Simulation summary

According to HISS, an O vacancy near the interface of SiO2 on the polar faces of 4H-SiC (3.5 Å into the amorphous SiO2 from interface 1, the Si face, (0001), of 4H-SiC against SiO2, total charge 0, reaction: Si-Si + a free H atom → Si• + H-Si, or a bridge of H) (remark: one path at one site in one model; the products have a lower arrangement; not checked against measurements) has a reverse activation energy of 2.24 eV.
At the r2SCAN+rVV10 level, a regular Si-O bond near the interface of HfSiO4 on Si(001) (0.1 Å into the Si from interface 1, the upper (001) face of Si against HfSiO4, total charge 0, reaction: Si-O + HF → Si-F + H-O) (remark: one path at one site in one model; the end is hardly a minimum; not checked against measurements) shows a reverse activation energy of 0.00 eV and a total-energy change from initial to final state of 1.62 eV.
According to HSE06-D3(BJ)//r2SCAN+rVV10, the etch step (*Ge)2(*GeI)GeI + I(g) → (*Ge)2GeI2 + *GeI• (I• breaking the Ge-Ge dimer bond) on Ge(100)-(2×1), with one I on each dimer atom (1.28 nm² cell) (remark: this method missed its lab check on barriers; a barrierless path may exist; its electronic state is in doubt; semilocal DFT tends to lower or remove radicals' barriers; the product isn't quite the equation's) has a reverse barrier from an intermediate of 0.60 eV.
According to HSE06-D3(BJ)//r2SCAN+rVV10, the reaction OH* + H* → H2O(g) (recombinative desorption) at an adatom and the nearest rest atom (N-H and Al-OH) on AlN(0001)-(2×2) with N_ad atoms on an otherwise H-covered surface (surface cell area 1.00 nm²) (remark: r2SCAN+rVV10 missed its lab check on barriers; other bonds change too; the saddle may be that of another motion) has a reverse barrier from the adsorbed products of 1.22 eV and a max(Ej − Ei) over all states i and later states j of the reaction path, including the desorbed state of 4.24 eV.